Q: What does PBEsol + harmonic transition-state theory on rescaled r2SCAN geometries and vibrations give for S_i migration in CoAl intermetallic (space group Pm-3m, no. 221) (in 1 bar H2S + 1 bar H2, dilute limit assumed, compound phases excluded) (remark: not checked against measurements; run without spin, though r2SCAN would give the crystal moments; the small cell strains the interstitial, raising its energy; the small cell strains the saddle, raising its energy)?
A: The log₁₀[Φ/(atoms m⁻¹ s⁻¹)] at 100 °C is -59.4, the log₁₀[Φ/(atoms m⁻¹ s⁻¹)] at 400 °C is -24.1 and the log₁₀[Φ/(atoms m⁻¹ s⁻¹)] at 800 °C is -7.6.

Task: estimate the PBEsol ΔSCF on r2SCAN geometries result for a complex of a N vacancy defect and H at an interstitial site in zinc-blende BN (charge 0, atom: N with 4 B at 1.52 to 1.56 Å, 2.1 Å from the defect) (remark: such values missed their lab check).
Answer: N 1s core-level shift relative to the perfect crystal -0.25 eV

Task: estimate the r2SCAN+rVV10 result for the reaction B-C + HF → B-F + H-C of one molecule with one B-C bond in amorphous SiBCN with 8% H (modelled as Si28B24N54C8H10) (at one 1.55 Å bond picked for a low transition state, with the attacked B bonded to 2 N and 1 C, and the leaving C to 3 B and 1 Si at angles of 93°, 99° and 105° to the bond, in the product) (remark: the glass is a bond-switching model).
Answer: QTAIM charge of the attacked B center 2.34 e, Bader charge on the leaving C atom -1.96 e, net Bader charge on the reacting molecule's F -0.87 e and q_Bader(transferred H) 0.02 e

Task: estimate the r2SCAN meta-GGA result for ZnO (zinc oxide) (space group P6_3mc, no. 186) (wurtzite-type, sheared along [-12-10] on (10-10) with the remaining stresses relaxed to zero).
Answer: shear-induced dilatation at 21% shear strain -2.8 %, shear-induced dilatation at 24.5% shear strain -3.9 %, shear-induced dilatation at 26.2% shear strain -4.5 % and shear-induced dilatation at 28% shear strain -5.2 %